Simulation summary

- gaseous FeI2(CO)3, name: tricarbonyldiiodoiron: ωB97M-V//ωB97X-D3(BJ) (remark: a ground state's spin is unsure) spin degeneracy of the electronic ground state 3
- gaseous P(SiH3)2⁺, rearranged, cation of: bis(silyl)phosphorus: ωB97M-V//ωB97X-D3(BJ) spin degeneracy of the electronic ground state 1